Calculated properties

Q: What does DFT-HSE06 give for the (001) surface of Bi2O2S (bismuth oxysulphide) (space group No. 58) (9.5-Å-thick slab)?
A: The mean nearest-neighbour (NN) spacing is 2.261 angstrom, the height difference between the highest and lowest nuclei in the film is 7.802 angstrom and the closest atom–atom distance is 2.089 angstrom.

Q: What does optPBE-vdW give for Sc3RuCoGa4 (space group P-6)?
A: The formation energy from the elements is -0.60 eV atom⁻¹.

Q: What does DFT-PBEsol give for the (010) surface of Sc6Au5Ag (space group Cmmm) (14.3 Å film)?
A: The work function Φ is 3.70 eV.

Q: What does DFT-PBEsol give for the (001) surface of AuSn4Sb (space group No. 15) (8.8-Å-thick slab)?
A: The surface energy σ is 0.44 J/m^2.

Task: estimate the DFT-HSE06 result for an As atom occupying a Te lattice site (AsTe) (next to 3 Hg and 1 Zn) in ordered Hg0.75Zn0.25Te (space group No. 38) (dopant: As, 6.25%).
Answer: calculated widest band gap in the vicinity of the Fermi level 0.313 eV and calculated HOMO-LUMO gap 0.000 eV

Q: What does rMS-RPBEl give for V2W2BC3 (space group Cm) (remark: doubtful: it includes the strain energy of another functional's geometry)?
A: The formation energy from the elements is 0.08 eV atom⁻¹.

Task: estimate the BEEF-vdW result for the (11-20) surface of CoNi (space group No. 187) (7.4-Å-thick slab).
Answer: work function Φ 4.61 eV

Task: estimate the DFT (LDA) result for a Cd atom occupying an Al lattice site (CdAl) (next to 10 Al and 3 Co) in Co2Al5 (space group No. 194) (site fraction 1/20) (remark: doubtful: it includes the strain energy of another functional's geometry).
Answer: substitution energy 1.19 eV

Task: estimate the PET-OMat-S (machine-learned potential) result for the (100) surface of V3P (space group No. 82) (11.6-Å-thick slab).
Answer: surface energy σ 2.60 J/m^2

Q: What does DFT-PBEsol give for BaSrSnO4 (space group No. 63) (remark: doubtful)?
A: The mh* (harmonic average over directions) is 1.383 m_0.

Q: What does r²SCAN+rVV10+SOC give for a neutral Y vacancy in Y3RuAl3Sn2 (space group P31m) (27-atom cell)?
A: The DOS within ~0.4 eV of EF is 0.422 states/eV per atom.

Q: What does DFT-HSE06 give for a neutral P-on-Ga antisite defect (PGa) (next to 3 As and 1 P) in Ga3PAsSb (space group No. 156) (36-atom host supercell, chemical potentials taken from the elemental phases) (remark: doubtful: it includes the strain energy of another functional's geometry)?
A: The formation energy is 2.93 eV.

Q: What does DFT-r2SCAN give for SrY3Au4Al4 (space group Pm)?
A: The volumetric mass density is 8.064 g/cm^3, the mean nearest-neighbour (NN) spacing is 2.778 angstrom, the length of lattice vector a is 7.337 angstrom, the cell parameter along the b axis is 4.498 angstrom, the unit-cell parameter c is 7.801 angstrom and the β angle of the conventional unit cell is 90.07 deg.

Q: What does MS1 give for a neutral Ti-on-Te antisite defect (TiTe) in Hf3TiSe6Te2 (space group No. 10) (periodic cell with 24 atoms)?
A: The DOS within ~0.4 eV of EF is 0.467 states/eV per atom.

Q: What does DFT-HSE06 give for a Ga atom occupying a Ge lattice site (GaGe) (next to 1 Ge and 3 Si) in SnGeSi4 (space group No. 156) (site fraction 1/6)?
A: The DOS within ~0.4 eV of EF is 0.066 states/eV per atom.

Q: What does DFT-r2SCAN give for a Be atom occupying a Si lattice site (BeSi) in Hf5Si3 (space group No. 193) (site fraction 1/12)?
A: The DOS within ~0.4 eV of EF is 0.445 states/eV per atom.